Calculated properties

We ran Boltzmann equation in r2SCAN+rVV10 on tetragonal BeCl2 [P42/nmc, no. 137] and found that its off-diagonal fraction κOD/κL at 300 K (BTE, r2SCAN) is 10.00 %, its mean phonon Γ/ω (r2SCAN+vdW, 300 K) is 1.4 % and its average lattice thermal conductivity at 300 K from the Boltzmann transport equation with r2SCAN is 3.11 W m-1 K-1.
We ran Boltzmann equation in r2SCAN on alpha-Y2Si2O7 and found that its off-diagonal fraction κOD/κL at 300 K (BTE, r2SCAN) is 27.30 % and its mean relative phonon linewidth at 300 K (BTE, r2SCAN) is 2.16 %.
We ran Boltzmann equation in r2SCAN on orthorhombic GaAlO3 [Pna21, no. 33] and found that its off-diagonal fraction κOD/κL at 300 K (BTE, r2SCAN) is 17.34 %, its max-to-min anisotropy ratio of the phonon thermal conductivity at 300 K from r²SCAN BTE calculations is 1.23, its worst-direction phonon thermal conductivity kph at 300 K (Boltzmann transport, r2SCAN) is 3.95 W m-1 K-1, its mean relative phonon linewidth at 300 K (BTE, r2SCAN) is 1.73 % and its average lattice thermal conductivity at 300 K (r2SCAN) is 4.29 W m-1 K-1.
When tetragonal Cs2PbGe [I41/a, no. 88] is calculated with Boltzmann equation in r2SCAN, the off-diagonal fraction κOD/κL at 300 K (BTE, r2SCAN) is 43.00 %, the max-to-min anisotropy ratio of the phonon thermal conductivity at 300 K from r²SCAN BTE calculations is 1.15, the worst-direction phonon thermal conductivity kph at 300 K (Boltzmann transport, r2SCAN) is 0.19 W m-1 K-1, the mean relative phonon linewidth at 300 K (BTE, r2SCAN) is 5.70 % and the average lattice thermal conductivity at 300 K (r2SCAN) is 0.20 W m-1 K-1.